First-principles data

Task: estimate the r2SCAN+rVV10 result for SiH2(NEt2)2 adsorbed on bare NiSi(010), in the setting Pnma, whose b is the shortest axis (coverage 0.44 per nm², intact) (remark: the thin slab distorts; the surface is metastable, as it has a lower form).
Answer: shortest bond from adsorbate Si to surface Ni 2.23 Å, shortest bond from adsorbate N to surface Si 1.95 Å, shortest bond from adsorbate H to surface Ni 1.58 Å, largest change in Si-N bond length on adsorption 0.199 Å, largest change in Si-H bond length on adsorption 0.196 Å and largest change in C-N bond length on adsorption 0.047 Å